Calculated properties

When S_Se (6-fold site) in Sb2Se2Te (R3m, No. 160) (1 in 14) is calculated with SevenNet-0+D3(BJ) (machine-learned potential), the substitution energy E_sub is -0.06 eV.

We ran PET-OMat-S (machine-learned potential) on Se_P in CaNi4AsP2 (P4/mmm, No. 123) (1 in 8) and found that its substitution energy E_sub is 0.63 eV.

When a (100) thin film of BaCdBiF (about 9 Å thick (on the ordered crystal's own axes)) is calculated with HLE16, the calculated smallest direct gap is 0.987 eV.

We ran HSE06 on Zr_Ti in Ti2InN (P63/mmc, No. 194) (1 in 16) and found that its mean density of states in a window of roughly ±0.4 eV centred on EF is 0.388 states/eV per atom.

When Ba4Au2O (I4/mmm, No. 139) is calculated with MACE-MPA-0 (machine-learned potential), the ΔEf is -1.13 eV atom⁻¹.

We ran r2SCAN on neutral Pt_Sc (4-fold site) in Sc6PtSe2 (P-62m, No. 189) (27-atom cell) and found that its mean density of states in a window of roughly ±0.4 eV centred on EF is 0.822 states/eV per atom.

When neutral Ag_Al (site 1 of 3) in YAg7Al5 (C2, No. 5) (26-atom cell, from the pure elements) is calculated with r2SCAN+SOC (remark: doubtful: it includes the strain energy of another functional's geometry), the E_form is -0.01 eV.

We ran optPBE-vdW on IrCo3Ni4 (C2/m, No. 12) and found that its mean density of states in a window of roughly ±0.4 eV centred on EF is 1.278 states/eV per atom, its spin polarization near EF is -49.16 % and its largest atomic spin magnetic moment is 1.668 Bohr magnetons.